DFT results

- Y3IrNi2Al3 (P31m), neutral Al vacancy, 27-atom cell: r2SCAN average displacement of first-nearest-neighbor atoms away from the defect site 0.024 Å, largest host-atom relaxation distance 0.343 Å